{"compound": "Mo_Si at the coincidence interface of tetragonal MoSi₂(110) with α-quartz SiO₂(0001) terminated by O", "system": "most stable site, one antisite atom per 1.59 nm², matched at 9:7 surface cells, rotated by 19°, SiO2 strained by 4.4% and 4%", "method": "DFT (r2SCAN)", "remark": "an idealized interface, with no sites tried inside the SiO2; the partner has distorted", "distance from the Mo antisite atom to the nearest Si atom [Å]": 2.39, "distance from the Mo antisite atom to the nearest other Mo atom [Å]": 2.61, "Mo-antisite Bader charge [e]": 0.36, "Hirshfeld local moment of the Mo antisite [μ_B]": 0.00, "volume of the Voronoi cell centred on the Mo antisite atom [Å^3]": 16.6}